## NiCuAl2 (space group P3m1)
SevenNet-l3i5 (machine-learned potential) results
G_VRH: 36.23 GPa
E_VRH: 98.86 GPa
elastic stiffness coefficient c11: 155.8 GPa
elastic stiffness coefficient c12: 100.2 GPa
elastic stiffness coefficient c13: 96.27 GPa
elastic stiffness coefficient c33: 201.4 GPa

## rhombohedral Na₂SrPbI₆ (space group R3)
PET-OMat-S (machine-learned potential) results
G_VRH: 5.50 GPa
E_VRH: 14.62 GPa
elastic stiffness coefficient c11: 20.50 GPa
elastic stiffness coefficient c12: 10.21 GPa
elastic stiffness coefficient c13: 11.41 GPa
elastic stiffness coefficient c33: 20.87 GPa

## Hf2TiC3 (space group I4/mmm)
PET-OMAD-S (machine-learned potential) results
G_VRH: 165.5 GPa
E_VRH: 400.9 GPa
elastic stiffness coefficient c11: 447.7 GPa
elastic stiffness coefficient c12: 162.0 GPa
elastic stiffness coefficient c13: 86.58 GPa
elastic stiffness coefficient c33: 517.7 GPa

## trigonal CsBaGaCl₆ (space group P312)
MACE-MPA-0+D3(BJ) (machine-learned potential) results
G_VRH: 4.37 GPa
E_VRH: 11.81 GPa
elastic stiffness coefficient c11: 24.96 GPa
elastic stiffness coefficient c12: 18.37 GPa
elastic stiffness coefficient c13: 8.83 GPa
elastic stiffness coefficient c33: 12.04 GPa

## orthorhombic CaMgCd₂O₄ (space group Cmmm)
MACE-MPA-0 (machine-learned potential) results
G_VRH: 61.22 GPa
E_VRH: 157.2 GPa
maximum zone-centre phonon frequency ω_max of the modelled cell: 492.4 cm⁻¹
energy relative to the composition-weighted average of CaMg₃O₄ and CaCd₃O₄ in their Cmmm forms: 23.50 meV atom⁻¹
Poisson's ratio (Hill): 0.283
aggregate compressional wave velocity V_P: 5.929 km s⁻¹

## tetragonal Li₃BiS₄ (space group I4̄2m)
PET-MAD-S 1.6 (machine-learned potential) results
G_VRH: 13.08 GPa
E_VRH: 34.31 GPa
elastic stiffness coefficient c11: 38.11 GPa
elastic stiffness coefficient c12: 25.81 GPa
elastic stiffness coefficient c13: 25.96 GPa
elastic stiffness coefficient c33: 42.03 GPa

## tetragonal CaIr₂SiP (space group I4mm)
PET-OMat-S (machine-learned potential) results
G_VRH: 91.86 GPa
E_VRH: 228.4 GPa
elastic stiffness coefficient c11: 291.9 GPa
elastic stiffness coefficient c12: 118.7 GPa
elastic stiffness coefficient c13: 72.43 GPa
elastic stiffness coefficient c33: 238.6 GPa

## rhombohedral K₃TeO₃F₃ (space group R3)
SevenNet-l3i5 (machine-learned potential) results
G_VRH: 14.99 GPa
E_VRH: 38.63 GPa
elastic stiffness coefficient c11: 56.22 GPa
elastic stiffness coefficient c12: 26.13 GPa
elastic stiffness coefficient c13: 20.83 GPa
elastic stiffness coefficient c33: 35.50 GPa